With DFT-HSE06, we obtain for F4 Li1 Tl1 (space group I41/a, No. 88) a theoretical band gap of 4.75 eV.